Calculated properties

CsCuTeS3 in P2_13; HSE; calculated E_g: 2.8 eV; vs experimental value: CsCuTeS3 (cubic): band gap = 2.15 eV
RbYTe2 in P6_3/mmc; r²SCAN+rVV10; calculated E_g: 1.6 eV
HoClF2 in P4_2/mnm; HSE (remark: 4f levels left out); calculated E_g: 7.2 eV
TiAuAl2 in P4/mmm; r²SCAN; calculated E_g: 0.0 eV
ilmenite-type MgTiO3; HSEsol; calculated E_g: 5.4 eV; vs experimental value: band gap = 3.7 eV (geikielite)
Sc7Au2Te2 in Imm2; HSE; calculated E_g: 0.0 eV
LiAgGa2S4 in Pc; HSE; calculated E_g: 3.3 eV
Fe2Ga2S5 in P-3m1; HSE; calculated E_g: 1.9 eV
Be2SnGeP4 in I-4; DD-RSH-CAM with spin-orbit coupling; calculated E_g: 1.7 eV
AgHg4Se5 in R3m; r²SCAN; calculated E_g: 0.0 eV
Sc10Se19 in P4_2/n; HSE; calculated E_g: 0.4 eV
Cs2HgF4 in I4/mmm; HSE; calculated E_g: 3.7 eV
BaZrTe3 in Pnma; HSE; calculated E_g: 0.3 eV
CuTi7(CO3)16 in P-1; HSE; calculated E_g: 0.3 eV
Nd2MnGaO6 in P2_1/c; HSE (remark: 4f levels left out); calculated E_g: 2.7 eV
Ba4InTaO8 in Cmmm; r²SCAN; calculated E_g: 3.9 eV